Simulation summary

formula & space group & theory & computed energy gap [eV] \\
\hline
S2 Ta3 Te4 & P3m1 & r2SCAN+rVV10 & 0.00 \\
Cl8 K1 Re1 Tl2 & P2/m & r2SCAN+rVV10 & 0.00 \\
Rb2CaCdP2 & Ibam & HSE06 & 1.76 \\
Au1 O2 Pd1 Rb5 & P4/mmm & HSE06 & 0.66 \\
Al2 C1 Cu1 Ta3 & Fd-3m & r2SCAN & 0.00 \\
Ba3 O9 Sc2 U1 & P-3m1 & HSE06 & 3.52 \\
Co3 Sb1 Sn5 & P2/m & r2SCAN & 0.00 \\
Co1 Te1 & R3m & HSE06 & 0.00 \\